{"formula": "regular O atom (as a self-trapping site) near the interface of SiO2 on the polar faces of 4H-SiC (model 3)", "case": "1.0 Å into a-SiO₂ from interface 1, SiO₂/4H-SiC(0001) (Si face), 2 Si neighbors", "xc": "DFT (r2SCAN)", "remark": "one site in one model; shallow levels aren't counted", "stable charge across the gap of 4H-SiC [e]": 0.00}